Computed values

Crystal & Case & Method & Remark & log10(r_net / s⁻¹) per site at 150 °C, competing reactions neglected & log10(r_net / s⁻¹) per site at 250 °C, competing reactions neglected & log10(r_net / s⁻¹) per site at 350 °C, competing reactions neglected & log10(r_net / s⁻¹) per site at 450 °C, competing reactions neglected \\
\hline
dimerized Ge(100)-(2×1) surface saturated with one H atom per dimer atom & reaction MoOCl4 → MoOCl3* + Cl*, 1.28 nm² periodic slab, gas held at 10 Pa & transition-state theory on HSE06-D3(BJ)//r2SCAN+rVV10 & r2SCAN+rVV10 missed its lab check on sticking probabilities; an electron probably moves on adsorption; its electronic state is in doubt; the product can fall back, so it assumes a further step that takes 1 s; the saddle may be that of another motion; with estimated vibrations & -9.0 & -9.1 & -9.7 & -10.1 \\